Simulation summary

Si-rich a-SiN:H with 13 at.% H (Si$_{52}$N$_{56}$H$_{16}$ model), reaction Si-Si + H2 → Si-H + H-Si of one molecule with one Si-Si bond, single representative site, bond length 2.43 Å, nearest neighbors 1 H, 2 N and 1 Si for the attacked Si and 3 N and 1 Si for the leaving Si, whose other bonds lie at 91°, 98° and 145° to the breaking bond by r2SCAN+rVV10 (remark: this method missed its lab check on reaction energies; the glass is a bond-switching model) → ΔG$_{r}$ (T = 25 °C, p$_{i}$ = 1 bar for every gas) 0.58 eV, ΔG$_{r}$ (T = 400 °C, p$_{i}$ = 1 bar for every gas) 1.10 eV, ΔG$_{r}$ (T = 900 °C, p$_{i}$ = 1 bar for every gas) 1.81 eV
glassy CaMgSi$_{2}$O$_{6}$, reaction Si-O + NH3 → Si-NH2 + H-O of one molecule with one Si-O bond, local environment of one typical 1.68 Å bond: 4 O around the attacked Si, 2 Si and 1 Mg around the leaving O, whose remaining bonds make 96° and 126° with that bond by r2SCAN+rVV10 (remark: this method missed its lab check on reaction energies; a learned potential made the glass; other bonds change too; the search is unsure in glasses with a metal; includes a lasting rearrangement of the glass) → ΔG$_{r}$ (T = 25 °C, p$_{i}$ = 1 bar for every gas) 1.73 eV, ΔG$_{r}$ (T = 400 °C, p$_{i}$ = 1 bar for every gas) 2.39 eV, ΔG$_{r}$ (T = 900 °C, p$_{i}$ = 1 bar for every gas) 3.23 eV